Simulation summary

At the DFT (PBEsol) level, AgCaAsS4 (C2, monoclinic) shows a formation energy per atom of -0.60 eV atom⁻¹.
At the MS-B86bl level, CrGeAl2 (I4/mmm, tetragonal) (+5.4% shear strain between [100] and [001]) shows a mean density of states in a window of roughly ±0.4 eV centred on EF of 0.444 states/eV per atom and a maximum local spin moment of 2.520 Bohr magnetons.
According to DFT (r2SCAN), Ni5PtFe4Mn2 (Pmm2, orthorhombic) (remark: doubtful: it relaxed to a cell whose proportions differ from the given one's by over 8%) has a net magnetization of 1.97 Bohr magnetons per atom.
At the hybrid DFT (HSE06) level, Fr9Bi2Sb (Immm) shows a length of lattice vector a of 6.764 Å, a b lattice parameter of 9.582 Å, a lattice parameter c of 20.31 Å, a D_calc of 6.427 g/cm3, an average nearest-neighbor distance of 4.109 Å and a minimum distance from Fr to its nearest neighbors of 4.079 Å.